With PET-OMat-S (machine-learned potential), we obtain for the (010) face of orthorhombic chromium diarsenide (space group Cmc21, #36) (t_film = 11.3 Å) a surface energy of 0.70 J/m2.